Calculated properties

Ba2RhPdSn4 (space group No. 38), P = 6 GPa; BEEF-vdW; atomic volume 25.4 Å³/atom
CdSnSTe (space group No. 160); PBEsol; atomic volume 25.2 Å³/atom
MnN2Se2 (space group C2/m), spins 120° spiral; HSE06; net magnetization 0.00 μB per atom
Cs3RbOI2 (space group Immm), on the lattice of Cs3RbOBr2; HSE06; calculated minimum vertical band gap 2.050 eV